Simulation summary

DFT-r2SCAN gives Cu13Al3 (Amm2) a states at the Fermi level of 0.30 per eV per atom.
DFT-r2SCAN predicts that AgGa3Cr8Se16 (P-4m2) has a states at the Fermi level of 0.23 per eV per atom.
DFT-r2SCAN predicts that CaIrGaAl (C2/m) has a states at the Fermi level of 0.47 per eV per atom.
DFT-r2SCAN predicts that tetragonal intermetallic Fe4Ni15Ru (P4/mmm) has a states at the Fermi level of 0.68 per eV per atom.
DFT-r2SCAN gives cubic intermetallic Ti3Rh4Al8 (Fm-3m) a states at the Fermi level of 0.35 per eV per atom.
r²SCAN+U gives triclinic Mn7Sn(PO4)12 (P1) a states at the Fermi level of 0.30 per eV per atom.
DFT-r2SCAN predicts that Fe3Pd4 (C2/m) has a states at the Fermi level of 0.53 per eV per atom.
DFT-r2SCAN predicts that Ca2RhPdN (P4/mmm) has a states at the Fermi level of 0.41 per eV per atom.
DFT-r2SCAN gives LaMgPd2In4 (Amm2) a states at the Fermi level of 0.40 per eV per atom.
DFT-r2SCAN predicts that skutterudite PrRu4As12 has a states at the Fermi level of 0.39 per eV per atom.
DFT-r2SCAN predicts that hexagonal intermetallic PrNiZn (P-62m) has a states at the Fermi level of 0.66 per eV per atom.
DFT-r2SCAN predicts that tetragonal Ni2PtSi (nickel platinum silicide) (I4/mcm) has a states at the Fermi level of 0.27 per eV per atom.
r²SCAN+U gives tetragonal Sr2MnIrO6 (strontium manganese iridium oxide) (I4/m) a states at the Fermi level of 0.42 per eV per atom.
DFT-r2SCAN predicts that monoclinic Ba2Ni5Ge4 (barium nickel germanide) (C2/m) has a states at the Fermi level of 0.60 per eV per atom.
DFT-r2SCAN gives Hf2Pt2Au (P4/mbm) a states at the Fermi level of 0.54 per eV per atom.
DFT-r2SCAN predicts that LaNiCu2 (R3m) has a states at the Fermi level of 0.50 per eV per atom.
DFT-r2SCAN predicts that cubic Lu4Rh7Ge6 (lutetium rhodium germanide) (Im-3m) has a states at the Fermi level of 0.44 per eV per atom.
DFT-r2SCAN predicts that tetragonal intermetallic Mg2TaAl5 (I4/mmm) has a states at the Fermi level of 0.40 per eV per atom.
DFT-r2SCAN predicts that tetragonal intermetallic PdCuIn4 (I422) has a states at the Fermi level of 0.38 per eV per atom.
DFT-r2SCAN predicts that hexagonal Mn12P7 (manganese phosphide) (P-6) has a states at the Fermi level of 0.45 per eV per atom.
DFT-r2SCAN gives tetragonal TiFe4P2 (titanium iron phosphide) (P42/mnm) a states at the Fermi level of 0.64 per eV per atom.
DFT-r2SCAN predicts that Cu5Al3 (Cmmm) has a states at the Fermi level of 0.18 per eV per atom.
DFT-r2SCAN predicts that monoclinic intermetallic Sr2Ag6ZnGa (C2/m) has a states at the Fermi level of 0.41 per eV per atom.
DFT-r2SCAN gives orthorhombic intermetallic TiNiRhPt (Pmmm) a states at the Fermi level of 0.36 per eV per atom.